Computed values

We ran r2SCAN on Co solute at the (11-22)[1-100] STGB in hcp Ru (number of solute atoms per unit GB area = 1.06 nm⁻²) (remark: this method missed its lab check) and found that its segregation energy at the most favorable segregation site, referenced to the lowest-energy bulk Ru site (negative means segregation is favorable) is -0.16 eV.